DFT results

tetragonal FeRhCu (P4/nmm, No. 129) by r2SCAN -> ΔH_f -0.08 eV/atom
tetragonal K₂SeCl₄ (I4/mmm, No. 139) by r2SCAN+rVV10 -> ΔH_f -1.50 eV/atom
tetragonal Sc₂TaRh₉ (P4/mmm, No. 123) by r2SCAN -> ΔH_f -0.65 eV/atom
cubic Sr₃Rh₄Sb₄ (I4̄3m, No. 217) by r2SCAN -> ΔH_f -0.79 eV/atom
CoNiSb (P4/nmm) by r2SCAN -> ΔH_f 0.05 eV/atom
RhIr2Pt (R3m) by r2SCAN -> ΔH_f 0.00 eV/atom
orthorhombic Y₅IrAu₂ (Pbam, No. 55) by r2SCAN -> ΔH_f -0.78 eV/atom
ZrTiCSe (P-6m2) by r2SCAN -> ΔH_f -1.28 eV/atom